hydroxylated monoclinic ZrO2(-111) surface with a bridging OH density of 4.5 nm⁻², reaction O-H* + SiH(NMe2)3 → O-SiH(NMe2)2* + HNMe2 (first ligand exchange), 1.33 nm² surface cell
functional: rev-vdW-DF2//r²SCAN+rVV10
remark: r2SCAN+rVV10 missed its lab check on barriers; the path ends above the lowest product, and the step's own rise may be far lower
overall barrier (largest rise from any state to a later one, desorption included): 0.57 eV

a-InGaZnO (In:Ga:Zn = 5:1:6), In atom (bonded to 4 O; to 5 O without the defect; 2.48 Å from the defect) at an O vacancy holding two H (charge 0; as one H on metal and a hydroxyl; the missing O was bonded to 2 In and 1 Ga; nearest metals Ga at 1.9 Å, In at 2.3 Å, In at 2.5 Å, Zn at 3.2 Å and Zn at 3.8 Å)
functional: HSE06 on r²SCAN geometries
remark: such values missed their lab check, which had only other elements; a learned potential made the glass; it may ionize in a larger cell
quadrupole coupling C_Q of ¹¹⁵In: -386 MHz

Cu(111) with no preadsorbed species, band of the antisymmetric C-H stretch of CH3 bonded to Si (6 modes per cell) at the reacting site after the step SiMe3(NMe2) → SiMe3* + NMe2*, cell area 0.9 nm²
functional: rev-vdW-DF2
remark: not checked against measurements; the product may have lower forms
infrared intensity (per cell, field normal to the surface): 15 km/mol

TiN(100) (clean surface), surface N atom (bonded to 5 Ti, and to Si of the adsorbate; 0.1 Å above the adsorbate-free surface's top heavy atom) beside intact adsorbed SiCl2, coverage 0.86 × 10¹⁴ cm⁻²
functional: PBEsol ΔSCF on r²SCAN+rVV10 geometries
remark: its lab check passed, but had no case like this
core-level N 1s binding energy (from the Fermi level, calibrated to one measured line): 397.56 eV
core-level N 1s binding-energy shift (relative to the substrate's own line): 0.13 eV

hafnium silicate (HfSiO4) [I41/amd], H-Y pair (H_{i}–Y_{Hf}), charge -1, spin 1/2, about C1 symmetry, nucleus: Y with 8 O at 2.22 to 2.41 Å and 1 H at 2.71 Å, part of the defect, 2.71 Å from the atom with the most spin
functional: PBEsol on HSE06 geometries
remark: this charge is never the stable one; the isotropic part lacks core polarization
isotropic ⁸⁹Y hyperfine coupling a: 1.87 MHz
axial ⁸⁹Y hyperfine coupling b (A∥ = a + 2b): 0.00 MHz

a-InZnO (In:Zn = 5:1), In atom (bonded to 5 O; 3.15 Å from the defect) at interstitial H (charge +1; as a hydroxyl; nearest metals In at 2.6 Å, In at 2.8 Å, In at 2.9 Å, In at 2.9 Å and In at 3.1 Å)
functional: r²SCAN
remark: not checked against measurements; a learned potential made the glass; without the cell's charged background, about 0.2 eV higher per unit of positive charge; with the core hole its sign may differ
initial-state In 1s binding-energy shift (relative to its element's mean in the defect-free film): -0.34 eV
initial-state In 1s binding-energy shift (relative to the same atom without the defect): -0.13 eV

the gas-phase reaction [RhCl(CO)2]2 → 2 RhCl(CO)2
functional: PBE0-D3(BJ)
remark: not checked against measurements
dissociation enthalpy at 298 K: 243.5 kJ/mol
reaction entropy at 298 K and 1 bar: 203 J/(mol K)

reaction Hf(NH3)Cp2* → Hf(NH3)(Cp)* + (Cp)* on Hf/N-terminated HfN(100)
functional: optB88-vdW//rev-vdW-DF2
remark: the same calculation in rev-vdW-DF2 missed its lab check; the barrier may be far too high, as the path may not begin at the reactant's lowest pose
activation barrier from the adsorbed reactant: 0.56 eV

reaction vtms* → Si(CH3)3* + CH2CH* on Al/Cu-terminated η2-CuAl(001) (axes b < c < a), vtms: vinyltrimethylsilane, SiC5H12
functional: RPBE//rev-vdW-DF2
activation barrier from the adsorbed reactant: 1.75 eV
energy of the transition state relative to the gas-phase reactant: 1.09 eV

hydroxylated α-cristobalite SiO2(101) (single silanols, 4.9 OH/nm²), surface O atom (bonded to Si, and to V of the adsorbate; 0.3 Å below the adsorbate-free surface's top heavy atom) beside the adsorbed product of the step O-VO(OiPr)2* + H2O → O-V(OH)2(OiPr)2* (earlier: VO(OiPr)3 binds at O-H and loses OiPr as iPrOH), coverage 0.61 × 10¹⁴ cm⁻²
functional: r²SCAN+rVV10
remark: the product may have lower forms
bond length O-Si: 1.62 Å
bond length O-V (to the adsorbate): 1.83 Å

hydroxylated α-Al2O3(0001), with 15.3 bridging OH per nm², reaction O-H* + O-Ta(NMe2)4* → (O)2Ta(NMe2)3* + HNMe2 (later ligand exchange; following O-H* + Ta(NMe2)5 → O-Ta(NMe2)4* + HNMe2; the grafted Ta is bonded to one O of the surface), 1.37 nm² cell
functional: r²SCAN+rVV10
zero-point correction to the activation barrier: -0.10 eV
zero-point correction to the reaction energy (to the separated products): 0.03 eV

one Cl atom on free-standing monolayer h-BN with a single N vacancy, the relaxed defect's two sides differ, and one is called the upper, at the transition state for passing through
functional: r²SCAN+rVV10
height above the sheet's mid-plane: -0.21 Å
Bader charge of Cl: -0.85 e
magnetic moment in the PAW sphere of Cl: 0.04 μB
shortest distance from the guest Cl to the sheet's B: 1.75 Å
largest displacement of an atom of the sheet: 1.39 Å
deformation energy of the sheet: 3.74 eV

polar Pca2₁ phase of HfO2 with 6.25 cat.% Nd and compensating vacancies on 1.56% of O sites, (001) film, 0% biaxial strain, Hf30Nd2O63 SQS cell, homogeneous polarization switching via the tetragonal phase
functional: r²SCAN+rVV10
remark: the tetragonal structure is distorted; 4f levels left out
volume per cation site (at the transition state): 33.81 Å³
calculated band gap (at the transition state): 4.1 eV

bare InP(110), C atom (in C2H6In; bonded to 3 H and In; C-In 2.23 Å) of reacted InMe3 (split into C2H6In (on In and P) and CH3 (on P)), coverage 0.68 per nm²
functional: PBEsol ΔSCF on r²SCAN+rVV10 geometries
remark: its lab check passed, but had no case like this; other products may be lower
core-level C 1s binding energy (from the vacuum level of the adsorbate-free surface, calibrated to one measured line): 288.26 eV

Ca and Ge co-doped wurtzite GaN (4.17% and 4.17% of cation sites, respectively), single-domain, fully relaxed Ga44Ca2Ge2N48 supercell, one special quasi-random structure
functional: PBEsol
remark: not checked against measurements
piezoelectric constant e33: 0.78 C/m²
piezoelectric constant e31: -0.42 C/m²
piezoelectric constant e15: -0.31 C/m²
piezoelectric constant e31,f of a clamped film: -0.63 C/m²

Si(100)-2×1 slab with the dangling bond of every dimer atom saturated by one H, reaction Si-H* + Al2Me6 → Si-Al2Me5* + CH4 (ligand exchange on a hydrogen-ended surface), 1.18 nm² supercell
functional: rev-vdW-DF2//r²SCAN+rVV10
remark: not checked against measurements
adsorption energy before reaction (negative if bound): -0.52 eV
reaction energy (from the separated reactants to the separated products): -0.89 eV
reaction energy (from the separated reactants to the adsorbed products, before desorption): -1.07 eV
desorption energy of the gaseous product: 0.18 eV

B4 zinc oxide, Pt on the Zn site (Pt_{Zn}), -1 charge state with 1 unpaired electron, Pt relaxed away from the lattice site, without free-carrier scattering, orientationally averaged
functional: HSE06 (partly with r²SCAN force constants) + T-matrix and Boltzmann transport
remark: the same calculation in r2SCAN missed its lab check on dopants that give free carriers; the defect's scattering is probably a little low; leaves out scattering by the defect's spin or reorientation
threshold defect concentration (lowering the lattice thermal conductivity at 300 K by 10%): 4.2e+18 cm⁻³
threshold defect concentration (lowering the lattice thermal conductivity at 300 K by 50%): 6.7e+19 cm⁻³

N/Ir(100) with 6.8 N atoms nm⁻² adsorbed on the originally clean surface, reaction N(g) → N(surface), 1.18 nm² surface cell
functional: r²SCAN+rVV10
remark: this method missed its lab check
mean reaction energy (from zero up to this coverage): -5.06 eV

H-decorated O vacancy near the interface of amorphous La2O3 on amorphous SiO2, 1.8 Å into the a-La2O3 from interface 1
functional: HSE06
remark: one site in one model; a nearby site is lower; a lower state of another sort isn't counted; not checked against measurements
binding energy (positive if bound) relative to a free H atom (charge +1 before and after): 3.52 eV

a-GaZnO (Ga:Zn = 5:1), Ga atom (bonded to 4 O; 3.76 Å from the defect) at an O vacancy with two H 2.7 and 4.2 Å away (charge +2; as one H on metal and a hydroxyl; the missing O was bonded to 3 Ga; the metals nearest to the vacant site are Ga at 2.0 Å, Ga at 2.1 Å, Ga at 2.4 Å, Ga at 2.8 Å and Ga at 3.4 Å)
functional: LAK on r²SCAN geometries
remark: such values missed their lab check; a learned potential made the glass
quadrupole coupling C_Q of ⁷¹Ga: -8.7 MHz

a-InZnO (In:Zn = 2:1), O atom (neighbours Zn at 2.04 Å (which has 4 O), In at 2.07 Å (5 O), In at 2.11 Å (5 O), Zn at 2.15 Å (4 O); 3.03 Å from the defect) at interstitial H (charge -1; as H on metal; nearest metals Zn at 1.6 Å, Zn at 2.4 Å, In at 2.7 Å, In at 3.3 Å and In at 3.4 Å)
functional: HSE06 on r²SCAN geometries
remark: such values missed their lab check; a learned potential made the glass; usually not the lowest form at this charge
quadrupole coupling C_Q of ¹⁷O: 3.22 MHz
field-gradient asymmetry η: 0.74

the reaction NbH3Cp2(g) + 4 SiH3Cl(g) → NbSi2(s) + 2 CpH(g) + 2 SiH2Cl2(g) + 9/2 H2(g)
functional: RPBE//rev-vdW-DF2
remark: this method missed its lab check, putting depositions too far uphill
electronic reaction energy: -0.94 eV
reaction free energy with each gas at 1 bar (200 °C): -2.98 eV
reaction free energy with each gas at 1 bar (300 °C): -3.39 eV
reaction free energy with each gas at 1 bar (400 °C): -3.80 eV

In0.5Ga0.5As(110) (clean surface), O atom (bonded to H and C) of intact adsorbed HCOOH, coverage 0.69 × 10¹⁴ cm⁻²
functional: r²SCAN ΔSCF on r²SCAN+rVV10 geometries
remark: its lab check passed, but had no case like this; the alloy is an ordered stand-in; less sure, as electrons probably drifted into a level that the hole pulls down
core-level O 1s binding energy (from the vacuum level of the adsorbate-free surface, calibrated to one measured line): 538.96 eV

otherwise bare AlN(10-10), reaction Ga(CH3)3(g) + NH2* → NH(Ga(CH3)2)* + CH4(g) (exchange with a surface group; the two bonds swap partners) at a surface Al atom, co-adsorbed H on an adjacent N, slab supercell with 1.23 nm² surface area per side
functional: r²SCAN+rVV10
remark: not checked against measurements; the reference surface relaxed to a lower form; the surface rearranged as it relaxed
adsorption energy before reaction (negative if bound): -1.80 eV

amorphous La2Si2O7 network, one H2 molecule
functional: r²SCAN on r²SCAN+rVV10 geometries
remark: not checked against measurements; a learned potential made the glass
solution energy at the lowest site (from the free gas, negative if bound, median over 5 cells): 0.03 eV

Ge(100)-(2×1)-H phase with all dimers doubly occupied as H–Ge–Ge–H, band of the wag of CH2 bonded to C and N (mixed with the umbrella of CH3 bonded to C; one mode per cell) at the reacting site after the step Ge-H* + Hf(NEtMe)4 → Ge-NEtMe* + HfH(NEtMe)3, cell area 1.3 nm²
functional: PBEsol
remark: not checked against measurements; the product may have lower forms
infrared intensity (per cell, field normal to the surface): 0.9 km/mol

cubic BAs [F-43m], vanadium (V, which isn't a vacancy) on B's site
functional: r²SCAN with HSE06 band edges
remark: such peaks were too low in GaN; this method missed its lab check on levels
emission peak if radiative (hole capture at charge -1): 0.98 eV

a-InGaZnO (In:Ga:Zn = 2:1:1), O atom (bonded to 2 In and 1 Ga; 3.64 Å from the defect) at an O vacancy (charge +2; the missing O was bonded to 3 In and 1 Zn; nearest metals In at 2.2 Å, In at 2.4 Å, In at 2.4 Å, Zn at 2.9 Å and Ga at 3.5 Å)
functional: r²SCAN
remark: not checked against measurements; a learned potential made the glass; includes a lasting rearrangement of the glass; without the cell's charged background, about 0.2 eV higher per unit of positive charge; with the core hole its sign may differ
initial-state O 1s binding-energy shift (relative to its element's mean in the defect-free film): 0.13 eV
initial-state O 1s binding-energy shift (relative to the same atom without the defect): 0.05 eV

a-InGaO (In:Ga = 2:1), O atom (neighbours Ga at 1.95 Å (which has 4 O), In at 2.23 Å (6 O), In at 2.24 Å (5 O), In at 2.35 Å (6 O); 2.42 Å from the defect) at an O vacancy (charge 0; the missing O was bonded to 2 In and 1 Ga; nearest metals In at 1.9 Å, In at 2.1 Å, Ga at 2.2 Å, In at 3.6 Å and In at 3.6 Å), broadening = 1 eV, energy calibrated to expt. ZnO peak
functional: r²SCAN with half a core hole
remark: such values missed their lab check; a learned potential made the glass; it may ionize in a larger cell
onset of the O K-edge absorption (where the cross-section reaches 0.25 Mb): 531.03 eV
centroid of the O K-edge absorption (over 528 to 548 eV): 538.15 eV
peak energy of the O K-edge absorption (1st of 3 peaks): 533.5 eV
peak energy of the O K-edge absorption (2nd of 3 peaks): 539.4 eV
peak energy of the O K-edge absorption (3rd of 3 peaks): 545.7 eV

reaction Al(C2H5)3* → Al(C2H5)2* + C2H5* on Al/Rh-terminated RhAl(110) precovered with 5.9 Cl per nm², surface cell area 1.01 nm²
functional: harmonic transition-state theory on optB88-vdW//rev-vdW-DF2
remark: the same calculation in rev-vdW-DF2 missed its lab check on clean surfaces' barriers; the layer rearranges into a higher form than its reference, and a lower one may exist; it may split as it lands; the saddle has no imaginary mode on a rigid slab; may be too fast, as any rise to the separated fragments isn't counted
log10 of the forward rate constant in s⁻¹ (200 °C): 9.1
log10 of the forward rate constant in s⁻¹ (300 °C): 9.7
log10 of the forward rate constant in s⁻¹ (400 °C): 10.1

c-indium oxide, N-Ga pair (N_{O}–Ga_{In}), charge 0, spin 1/2, on the In site with 6 O at a mean 2.19 Å, about C1 symmetry, nucleus: O with 3 In at 2.10 to 2.20 Å and 1 Ga at 2.25 Å, 2.69 Å from the atom with the most spin
functional: PBEsol on HSE06 geometries
isotropic ¹⁷O hyperfine coupling a: -19.1 MHz
axial ¹⁷O hyperfine coupling b (A∥ = a + 2b): -15.5 MHz
quadrupole coupling eQVzz/h of ¹⁷O: -2.66 MHz
net spin on the atom (in its Voronoi cell): 0.094 electrons

amorphous Hf2Si2O5N2, one triplet O2 molecule, at one cell's bottleneck, centred 1.77 Å from the nearest atom of the undisturbed glass, closest contact O to O 2.32 Å
functional: rev-vdW-DF2 on r²SCAN+rVV10 geometries
remark: not checked against measurements; a learned potential made the glass; bonds of the glass change; the search can miss sites where the gas takes an electron or reacts; for the intact gas, which may also react with the glass; what the saddle joins is unconfirmed; the top is approximate, as no saddle converged
barrier to permeation (highest point of the easiest path through the glass, relative to the free gas): 2.61 eV
barrier to diffusion (highest point of the easiest path through the glass, relative to the lowest site): 2.55 eV